DFT results

LAK on r2SCAN geometries gives an H atom (neighbours Zn at 1.66 Å (which has 3 O), Zn at 1.75 Å (3 O); nearest O at 2.69 and 2.70 Å) at an O vacancy holding one H (charge -1; as H on metal; the missing O was bonded to 1 In and 3 Zn; nearest metals Zn at 1.7 Å, Zn at 1.9 Å, Zn at 2.6 Å, In at 3.1 Å and Ga at 3.3 Å) in amorphous InGaZnO₄ (a-InGaZnO₄) (remark: such values missed their lab check, which had only other elements; a learned potential made the glass; metals trap two of the electrons, and in HSE06 such forms are almost never as stable as charge +1) a quadrupole coupling C_Q of ²H of 0.055 MHz and a field-gradient asymmetry η of 0.44.